Calculated properties

At the PBEsol level, HgPbBi2 (P4/mmm) shows a formation energy of 0.04 eV/atom. At the PET-OMat-S (machine-learned potential) level, ordered In0.5Ga0.5AlSe3 (R3, rhombohedral) (+1.2% biaxial strain in the (0001) plane) shows an energy relative to the unstrained cell of 2.668 meV/atom and a mean in-plane stress, positive in tension of 1.539 GPa. At the PBEsol level, Sn3Se2Te (I4/mmm, tetragonal) (-1% biaxial strain in the (100) plane) shows a volume of 27.7 Å³/atom. At the PBEsol level, PdPtCs4C4 (P-3m1, trigonal) shows a formation energy of 0.00 eV/atom.